Simulation summary

According to HSE06 hybrid DFT, SrZn₂PbTeSe₃ in Pm, no. 6 has a ΔE_f of -1.0 eV per atom.
At the RPA@r2SCAN level, In₄P₂AsSb in P3m1, no. 156 shows a ΔE_f of -0.2 eV per atom.
According to PET-MAD-S 1.6 (machine-learned potential), RbLuTe₂ in P6₃/mmc, no. 194 (remark: without LO-TO splitting) has an ω_max(Γ) of 150 cm^-1.
According to r2SCAN+rVV10, GeAs2S4 in R-3m (remark: doubtful) has a harmonic average of the effective mass of holes over crystal directions of 0.502 m₀.